DFT results

r²SCAN predicts that an O atom (bonded to 2 In and 1 Ga at 1.85 to 2.09 Å) in a-InGaZnO (In:Ga:Zn = 1:3:2) (quenched sample no. 4, free of defects) (remark: such values missed their lab check; a learned potential made the glass) has a ¹⁷O quadrupolar coupling constant C_Q of 4.44 MHz and an asymmetry parameter η of the electric field gradient tensor of 0.23.
rev-vdW-DF2//r²SCAN+rVV10 gives the reaction As2(g) → As2* (adsorption of a growth species) on clean Ge(001)-(2×1) surface (2.56 nm² simulation cell) (remark: not checked against measurements) an adsorption energy E_ads (negative if bound) of -2.42 eV.
r²SCAN on HSE06 geometries predicts that a P-on-O substitution (P_O) in periclase (MgO) (charge 0, spin 1/2, about D3d symmetry, nucleus: Mg with 5 O at 1.95 to 2.18 Å and 1 P at 2.31 Å, 2.31 Å from the atom with the most spin, mean of 6 alike) has a magnesium-25 quadrupole coupling constant eQV_zz/h of -12.4 MHz and a site spin magnetisation (Voronoi-cell integration) of 0.024 electrons.
LAK ΔSCF on r²SCAN geometries predicts that an In atom (with a share of the trapped electrons; neighbours O at 2.12, 2.15, 2.19, 2.36 and 2.42 Å; nearest metal Zn at 2.78 Å; 4.71 Å from the defect) at interstitial H (charge -1; as a hydroxyl; nearest metals Ga at 2.3 Å, Zn at 2.5 Å, Zn at 2.5 Å, Zn at 2.5 Å and Ga at 2.6 Å) in a-InGaZnO (In:Ga:Zn = 4:2:3) (remark: not checked against measurements; a learned potential made the glass; it may ionize in a larger cell; metals trap two of the electrons, and in HSE06 such forms are almost never as stable as charge +1; without the cell's charged background, about 0.2 eV higher per unit of positive charge) has an In 3d core-level binding energy shift relative to the In average in the defect-free film of -0.93 eV.
r²SCAN gives C replacing Si at the (131) twin boundary in C54-phase TiSi2 (occupying the Si site 0.4 Å away from the GB plane, solute areal density 1/(0.73 nm²), shortest axis a, longest axis c) (remark: not checked against measurements; the solute relaxes over 1 Å off that site) a segregation energy E_seg (zero: solute substituting in bulk TiSi2, negative: bound) of -1.28 eV.
rev-vdW-DF2//r²SCAN+rVV10 predicts that MeSH adsorbed on bare α-Al2O3(0001) (undissociated, 0.73 molecules/nm²) (remark: not checked against measurements) has a ΔE_ads (negative means binding) of -1.21 eV.
harmonic transition-state theory on optB88-vdW//rev-vdW-DF2 gives the reaction Al(CH3CH(CH2)CH3)3* + TiBr4* → Al(CH3CH(CH2)CH3)3Br* + TiBr3* on Al-terminated γ-TiAl(110) (remark: the same calculation in rev-vdW-DF2 missed its lab check on barriers; the saddle is only one stage's, and another may be higher; DFT didn't follow the whole path) a log10 of the forward rate constant in s⁻¹ at 200 °C, per site at unit coverages of 10.2, a log10 of the forward rate constant in s⁻¹ at 300 °C, per site at unit coverages of 10.8, a log10 of the forward rate constant in s⁻¹ at 400 °C, per site at unit coverages of 11.3 and a log10 of the reverse rate constant in s⁻¹ at 300 °C, per site at unit coverages of 9.1.
r²SCAN gives C trapped at a vacancy of Al in OsAl in Pm-3m (C next to 4 Os and 1 Al) (remark: not checked against measurements; the lone vacancy reconstructs, with one Os atom moved from its own site to a site of Al) an interstitial C–vacancy binding energy without zero-point correction (positive = attractive) of 0.72 eV and a ZPE-corrected binding energy of interstitial carbon to the vacancy (positive for attraction) of 0.74 eV.
ωB97X-D3(BJ) predicts that the gas-phase ligand exchange SiCl(CH3)3 + SiH2Cl2 → SiCl2(CH3)2 + SiH2ClCH3 has a ΔS‡ (298 K, 1 bar, singlet path, vs. separated reactants) of -189.4 J/(mol K) and a ΔZPVE from the separated reactants to the singlet TS of 7.3 kJ/mol.
LAK + Boltzmann transport with a constant mean free path predicts that tetragonal TaTe4 in P4/mcc (cell and coordinates from the r²SCAN meta-GGA) (remark: the same calculation in r2SCAN missed its lab check; without dispersion, so weakly bound layers or chains may lie too far apart; so anisotropic that a polycrystal's value can lie far from the mean) has a low-field Hall coefficient R0 for H ∥ a at T = 295 K of -6.36 ×10⁻¹⁰ m³/C, a low-field ordinary RH (295 K, H ∥ c) of -26.7 ×10⁻¹⁰ m³/C and a direction-averaged initial slope dρ_H/dB of the ordinary Hall resistivity at 295 K (negative if electron-like) of -13.1 ×10⁻¹⁰ m³/C.
r²SCAN predicts that Be-doped ZnO (P63mc, 6.25% of Zn sites substituted, 2.6×10²¹ cm⁻³) (neutral dopants arranged periodically, fixed undoped r2SCAN cell, without spin-orbit interaction) (remark: not checked against measurements) has an EV(doped) − EV(undoped) with the host cores aligned of -0.072 eV, a spectral weight retained by the valence band edge of 87 %, a Be-projected weight of the valence-band edge of 0.0 %, a CBM shift upon doping, with host-core alignment of 0.044 eV, a band-unfolding weight of the CBM state of 99 % and a Be character of the CBM of 1.9 %.
r²SCAN predicts that H interstitial in amorphous In-Ga-Zn-O (In:Ga:Zn = 3:2:1) (q = -1, d(H–Zn) = 1.77 Å, d(H–In) = 1.85 Å, d_min(H···O) = 2.52 Å) (remark: a learned potential made the glass; this method's wavenumbers just missed their lab check) has a frequency of the highest harmonic H mode of 1509 cm^-1 and a Bader charge of the hydrogen atom of -0.43 e.
PBE0-D3(BJ)/SMD//B3LYP-D4 with no outer waters predicts that the aqueous conversion of [Ga(NO3)(OH)(H2O)4]⁺ (octahedral, singlet, ligand bound by 1 O) to [Ga(NO3)(OH)(H2O)3]⁺ (octahedral, singlet, ligand bound by 2 O) (balanced by liquid water; ligand, in any protonation state: nitrate) (remark: not checked against measurements) has a ΔG°(25 °C) of 1.8 kJ/mol.
ωB97M(2)//PBE0-D3(BJ) predicts that the gas-phase reaction MoCl5(NHtBu) → MoCl5 + NHtBu (remark: not checked against measurements) has a bond strength as the dissociation enthalpy at T = 298 K of 164.7 kJ/mol.
ωB97M-V//ωB97X-D3(BJ) gives the gas-phase reaction RuO4 + Si(NH2)3 → RuO3 + Si(O)(NH2)3 (second reactant: a molecular model of a K centre, which is a threefold Si with an unpaired electron; surface modeled: silicon nitride) (remark: not checked against measurements; the pair has a much lower bound form, so the molecule may stay on the site instead) an enthalpy change of the reaction at 298 K of -193.8 kJ/mol, a ΔG_rxn (100 °C, 1 bar) of -201.7 kJ/mol, a ΔG_rxn (200 °C, 1 bar) of -203.9 kJ/mol, a ΔG_rxn (300 °C, 1 bar) of -206.2 kJ/mol and a ΔG_rxn (400 °C, 1 bar) of -208.6 kJ/mol.
r²SCAN+rVV10 gives the reaction [C2H3O2]* + MoOF4 → F* + [C2H3O2]MoOF3 at a full inhibitor layer of acetic acid (bound by AcOH + NH2* → C2H3O2* + NH3; 4.3 per nm²) on a-Si3N4 surface bearing 4.3 NH2 groups and 4.3 NH groups per nm² (1.16 nm² periodic slab model) (remark: not checked against measurements; a higher saddle may lie on the way; an unconfirmed saddle; its edge-sharing tetrahedra may be unusually reactive; one patch of a glass that a learned potential made; the slab has a lower form) a transition-state energy referenced to the reactants at infinite separation of 0.61 eV and an activation energy from the adsorbed state of 1.89 eV.